Computed values

Crystal; Symmetry; Method; Remark; Formation energy per atom [eV/atom]
ZrTiSnS6; P3m1; DFT (PBEsol); doubtful: it includes the strain energy of another functional's geometry; -1.11
CsKIn2Pb2; P4mm; SOGGA; -; -0.17